- amorphous InGaZnO4, Zn atom (neighbours O at 1.94, 2.02, 2.08 and 2.24 Å; H at 1.78 Å; nearest metal Zn at 2.93 Å; 1.78 Å from the defect) at interstitial H (charge -1; as H on metal; nearest metals Zn at 1.8 Å, Ga at 1.8 Å, In at 2.1 Å, In at 2.7 Å and Zn at 3.1 Å): r2SCAN (remark: such values missed their lab check; a learned potential made the glass; usually not the lowest form at this charge; the sign means little, as η is near 1) ⁶⁷Zn quadrupolar coupling constant C_Q 27.0 MHz, quadrupole asymmetry parameter η 0.88